Q: What does mBEEF give for a (11-20)-oriented RbCrSe2 surface in R-3m (7.6 Å thick film) (remark: doubtful: it includes the strain energy of another functional's geometry)?
A: The surface energy per unit area is 0.4 J/m2.